First-principles data

* reaction RuCl₂(CO)₃* + H* → RuCl(CO)₃* + HCl* on the Ru(0001) surface: harmonic transition-state theory on rev-vdW-DF2 (remark: this method missed its lab check on barriers; only an estimate, as no saddle converged) log10 k_fwd (s⁻¹ per site, unit coverages) at 200 °C -5.7, log10 k_fwd (s⁻¹ per site, unit coverages) at 300 °C -2.4, log10 k_fwd (s⁻¹ per site, unit coverages) at 400 °C -0.1, log10 of the reverse rate constant in s⁻¹ at 300 °C, per site at unit coverages 7.2
* the reaction Mo((CH3)3CN)2(N(CH3)2)2* → Mo((CH3)3CN)(N(CH3)2)2* + (CH3)3CN* on Mo(111): harmonic transition-state theory on r²SCAN+rVV10//rev-vdW-DF2 (remark: the same calculation in rev-vdW-DF2 missed its lab check on barriers) lg(k_fwd/s⁻¹) at 200 °C 10.4, lg(k_fwd/s⁻¹) at 300 °C 10.8, lg(k_fwd/s⁻¹) at 400 °C 11.1, log10 of the reverse rate constant in s⁻¹ at 300 °C, per site at unit coverages -5.2, log10 of the reactive uptake coefficient per gas-surface collision at T = 300 °C 0.0